## Te2SbAsI2 (#6)
DFT (LDA) results
remark: doubtful: it includes the strain energy of another functional's geometry
mixing enthalpy with respect to P21/m TeAsI and P21/m TeSbI: 9.436 meV atom⁻¹